Simulation summary

At2 H4 Mg1 O2 (C2/m), N_O, 1 in 8
functional: r2SCAN meta-GGA
energy of substitution: 3.79 eV

Ir5 Nb1 Ta4 (P4/mmm), Ti_Ta (site 2 of 2), 1 in 16
functional: DFT (PBEsol)
energy of substitution: -0.36 eV

Cs2 O2 Pb1 (P-1), K_Cs (site 3 of 4), 1 in 16
functional: HSE06 hybrid DFT
energy of substitution: 0.01 eV

Ga2 In3 N8 Sc3 (C2/m), P_N (site 5 of 5), 1 in 24
functional: r²SCAN+D3(BJ)-ATM
energy of substitution: 2.54 eV

chalcopyrite ZnSnAs2, Be_Zn, 1 in 8
functional: DFT (PBEsol)
energy of substitution: 0.08 eV

Al5 S8 Zn1 (F-43m), Se_S (next to 3 Al and 1 Zn), 1 in 32
functional: DFT-LDA
remark: doubtful: it includes the strain energy of another functional's geometry
energy of substitution: 0.73 eV

Mo2 S8 Ta1 V1 (Pmm2), Nb_Mo (site 2 of 2), 1 in 4
functional: r2SCAN meta-GGA
remark: doubtful: it includes the strain energy of another functional's geometry
energy of substitution: -0.58 eV

Ir3 Pt1 (P4/mmm), Pd_Pt, 1 in 8
functional: optB88-vdW
remark: doubtful: it includes the strain energy of another functional's geometry
energy of substitution: 0.07 eV